Simulation summary

With r2SCAN with hybrid band edges, we obtain for 4H-SiC with an a-Sc0.6Al0.4O1.5 overlayer (remark: a learned potential made the glass) a hole barrier of 2.117 eV. Calculations on Cu3Hf on amorphous HfO2 with r2SCAN with HSE06 band edges (remark: a learned potential made the glass; doubtful) yield a hole barrier of 4.12 eV.